DFT results

crystal, space group, method, Pugh's ratio B/G, compressional wave velocity [km/s], transverse sound velocity [km/s], average sound speed v_avg [km/s], ΘD [K], minimum lattice thermal conductivity κ_min [W/m-K]
CsCd₄As₃, "P4/mmm, #123", r2SCAN+rVV10, 1.81, 3.06, 1.73, 1.92, 190, 0.40